Computed values

Sn2SeSTe2 in Pm was studied in r²SCAN (remark: doubtful: it includes the strain energy of another functional's geometry), where its enthalpy of mixing ΔH_mix from the P21/m end members SnSTe and SnSeTe equals 1.529 meV/atom.